DFT results

aqueous cleavage of the Sb-O bond of Sb(OH)2-OSb(OH)2 (a cluster model of the native oxide of a III-V compound of Sb) by HF, with 3 extra explicit water molecules and 1 M etchant, via an associative route by ωB97M-V/SMD//B3LYP-D4 (remark: this method missed its lab check; no saddle was found, so a constrained structure stands in for it) => ΔE_el of the Sb–O bond-breaking transition state TS3 vs. separated reactants -50.0 kJ mol⁻¹
melt-quenched amorphous InGaZnO4 (quench rate 270 K/ps), O atom (bonded to 3 In and 2 Zn at 2.08 to 2.43 Å), defect-free, melt-quenched sample 7 by HSE06 on r2SCAN geometries (remark: such values missed their lab check; a learned potential made the glass) => ¹⁷O C_Q 1.84 MHz
*Rh(CH2CHCHCH2) → *Rh(CH2CHCCH2) + *H over Rh(211) by rev-vdW-DF2 (remark: this method puts whole depositions too far uphill) => energy change of the surface reaction, each species adsorbed on its own 0.15 eV
tetragonal (P42/nmc) ZrO2 with N on 1.56% of the anion sites and F on 1.56% of the anion sites, Zr32O62NF supercell, zero stress by DFT (r2SCAN) (remark: not checked against measurements) => pseudocubic short-axis length 5.098 Å, pseudocubic lattice parameter b_pc, with a_pc ≤ b_pc ≤ c_pc 5.098 Å, longest pseudocubic lattice parameter 5.229 Å
the gas-phase reaction Si(CH3)3(NHSi(CH3)3) + cyclo[NHSiH2NHSiH2] → Si(CH3)3(cyclo[NSiH2NHSiH2]) + Si(CH3)3(NH2), second reactant: a molecular model of a silazane ring of two Si; surface modeled: silicon nitride by r2SCAN-D4//ωB97X-D3(BJ) (remark: not checked against measurements; a structure keeps a stray imaginary mode) => enthalpy of reaction at 298 K -13.9 kJ mol⁻¹
Hf atom adsorbed on Hf–Si-terminated C49-HfSi2(001), unreconstructed surface by DFT (r2SCAN) (remark: not checked against measurements; its lowest form is Hf on Si's site plus Si adatom; a lower path may exist; uses lower magnetic states in which it wasn't relaxed; this ideal face wouldn't be stable in equilibrium) => Vineyard prefactor for hopping along [100] 4.3 THz, absolute value of the imaginary vibrational frequency at the transition state, along [100] 2.0 THz
4H-SiC(0001) surface with each topmost Si atom terminated by one H, band of the rock of CH3 bonded to Si (the highest in wavenumber of 3 such; 3 modes per cell) at the reacting site after the step Si-H* + SiMe3(NMe2) → Si-SiMe3* + HNMe2, A_cell = 1.0 nm² by rev-vdW-DF2 (remark: not checked against measurements; the product may have lower forms) => infrared band strength per cell for out-of-plane polarisation 42 km/mol
LaCuSi in P63/mmc, r2SCAN structure by PBEsol + Boltzmann transport with a constant mean free path (remark: not checked against measurements) => transverse orbital magnetoresistance ratio averaged over three axes for field times mean free path of 100 T nm 2.3 %, transverse orbital magnetoresistance ratio averaged over three axes for field times mean free path of 1000 T nm 61 %, longitudinal orbital MR ratio [ρ(B) − ρ(0)]/ρ(0) at Bℓ = 100 T nm, three-axis mean 0.35 %, longitudinal orbital MR ratio [ρ(B) − ρ(0)]/ρ(0) at Bℓ = 1000 T nm, three-axis mean 6.1 %
gas-phase reaction GeCl2(PH3) → GeCl2 + PH3 by a collision-limit estimate on ωB97M(2)//PBE0-D3(BJ) (remark: not checked against measurements) => upper limit of log10 k∞ (k∞ in s⁻¹) at 200 °C 12.9
Ni–CH3N(CH3)CH2C(CH3)O bond cleavage, Ni(CH3N(CH3)CH2C(CH3)O)* → Ni* + CH3N(CH3)CH2C(CH3)O*, on Ni/Si-terminated NiSi (111) by r2SCAN+rVV10//rev-vdW-DF2 (remark: the same calculation in rev-vdW-DF2 missed its lab check; the barrier may be too low, as DFT didn't follow the whole path) => E_TS − E_IS, with the adsorbed reactant as initial state 0.76 eV
(Al,Ta)-codoped Hf0.5Zr0.5O2 in the non-polar Pbcn phase, with Al on 12.5% and Ta on 12.5% of cation sites, 0 GPa, Hf12Zr12Al4Ta4O64 quasirandom supercell, single configuration by DFT (r2SCAN) (remark: not checked against measurements) => pseudocubic short-axis length 4.862 Å, pseudocubic lattice parameter b_pc, with a_pc ≤ b_pc ≤ c_pc 5.143 Å, longest pseudocubic lattice parameter 5.665 Å
H-terminated Si(100)-(2×1) (one H per dimer atom), band of the wag of CH2 bonded to C and Si (mixed with the rock of CH3 bonded to C; one mode per cell) at the reacting site after the step Si-H* + Si(nPr)(OMe)3 → Si-Si(nPr)(OMe)2* + MeOH, A_cell = 1.2 nm² by r2SCAN+rVV10 (remark: the product may have lower forms) => wave number (harmonic) 1209 cm-1, harmonic wavenumber after deuteration (H → D) 1008 cm-1
hydroxyl-covered monoclinic HfO2(-111) with OH densities of 2.3 nm⁻² (terminal) and 2.3 nm⁻² (bridging), Hf atom (in C12H27HfO3; bonded to 3 O, and to 2 O of the surface) of the adsorbed product of the step O-H* + Hf(OtBu)4 → O-Hf(OtBu)3* + tBuOH, adsorbed at an areal density of 0.76/nm² by r2SCAN ΔSCF on r2SCAN+rVV10 geometries (remark: its lab check passed, but had no case like this; its calibration, in a metal, may not carry over; the product may have lower forms; less sure for a transition metal in a compound) => hafnium 4f7/2 ionisation energy referred to the adsorbate-free surface's vacuum level after calibration against a single measured line 21.36 eV
chlorine transfer from adsorbed SiClF to the Si-terminated (10-11) surface of hexagonal MoSi2 to form adsorbed SiF by optB88-vdW//rev-vdW-DF2 (remark: not checked against measurements) => energy change of the surface reaction, each species adsorbed on its own -0.24 eV
amorphous SiO2 surface bearing 4.1 OH groups per nm², bis(cyclopentadienyl)ruthenium adsorbed on a full inhibitor layer of acetic acid (bound by AcOH + OH* → C2H3O2* + H2O; 3.4 per nm²), less one molecule per cell,, slab cell with a surface area of 1.45 nm² by transition-state theory on HSE06-D3(BJ)//r2SCAN+rVV10 (remark: not checked against measurements; one patch of a glass that a learned potential made; the slab has a lower form; with estimated vibrations) => Arrhenius desorption activation energy of the intact molecule at 250 °C 0.57 eV, log10 of the first-order rate constant for molecular desorption in s⁻¹ at 150 °C 9.4, log10 of the first-order rate constant for molecular desorption in s⁻¹ at 250 °C 10.8, log10 of the first-order rate constant for molecular desorption in s⁻¹ at 350 °C 11.6
copper in Fm-3m, In-Rh pair (In on Cu's site and Rh on Cu's site), 108 atoms in the defect-free supercell by PBEsol on rescaled r2SCAN geometries (remark: not checked against measurements; only an order of magnitude, with no vibrational entropy) => log₁₀ K_pair at 100 °C (dilute-limit equilibrium ratio of pair concentration to the product of isolated-solute concentrations, all per host atom) 2.9, log₁₀ K_pair at 400 °C (dilute-limit equilibrium ratio of pair concentration to the product of isolated-solute concentrations, all per host atom) 2.2
tantalum monoarsenide in I41md, free-standing 1.28 nm diameter [110] nanowire, 36 atoms per unit cell, composition Ta18As18, T = 300 K, transport along the wire axis by PBEsol on rescaled r2SCAN geometries (remark: not checked against measurements; partly reconstructed from the ideal cut; the k-mesh may miscount a channel) => G_ball 4.33 G₀, area-specific ballistic conductance G_bal/A 0.264 ×10¹⁵ S/m², ballistic conductance per area normalized to the bulk value 6.03, (σ/τ)/(σ/τ)_bulk at equal constant τ 2.29
NiCp2 adsorbed on Si-terminated NiSi2(111) by optB88-vdW//rev-vdW-DF2 (remark: the same calculation in rev-vdW-DF2 missed its lab check) => binding energy to the surface (negative if bound) -1.25 eV, formation energy w.r.t. Ni(s) + CH4(g) + H2(g) 11.62 eV
gaseous CoCl2(NH2)⁺, sextet, cation of: amidodichlorocobalt by B2GP-PLYP-D3(BJ)//ωB97X-D3(BJ) (remark: the doublet is spin-contaminated, so the true gap may differ much) => doublet–sextet electronic energy gap, E(doublet) − E(sextet) 0.46 eV
unsupported 6-cation-layer slab model of the rutile (P42/mnm) SnO2 (100) surface, 2 × (NH in place of O) per 30 Å² on each face, 2×1 supercell by r2SCAN+rVV10 (remark: not checked against measurements; sensitive to the arrangement of H) => mean bond length of nitrogen with 3 cation neighbours on the face of lower vacuum level E_vac 2.08 Å, mean Bader (AIM) charge per N atom bonded to 3 cations at the face whose vacuum level lies lower -1.51 e, average bond length d of NH2 with 2 cation neighbors on the lower-vacuum-level side 2.23 Å, mean net charge per NH2 from Bader analysis (bound to 2 cations, lower-vacuum-level face) -0.51 e, mean bond length of oxygen with 2 cation neighbours on the face of lower vacuum level E_vac 2.02 Å, mean Bader (AIM) charge per O atom bonded to 2 cations at the face whose vacuum level lies lower -1.20 e
TiF3 adsorbed on the Si-terminated C54 TiSi2(111) surface by rev-vdW-DF2 => change in zero-point energy upon adsorption 0.03 eV, sum of net atomic Bader charges over the adsorbate 0.01 e, adsorbate-induced work function change, one adsorbate per 1.36 nm² 0.44 eV, largest harmonic frequency of the adsorbed species 716 cm-1
the gas-phase dissociative ionization e⁻ + LaF3 → LaF2⁺ + F + 2 e⁻ by B2GP-PLYP-D3(BJ)//ωB97X-D3(BJ) (remark: not checked against measurements) => minimum energy thermochemically required for the reaction at 0 K 12.31 eV
gas-phase dissociation MoMeCl2⁺ → MoCl2⁺ + CH3 by ωB97M-V//ωB97X-D3(BJ) (remark: not checked against measurements) => E_diss at 0 K 2.69 eV
gas-phase reaction S(OEt)2 → SH(OEt) + MeCHO by r2SCAN-D4//PBE0-D3(BJ) (remark: not checked against measurements) => ΔH^‡(298 K), single step 181.8 kJ mol⁻¹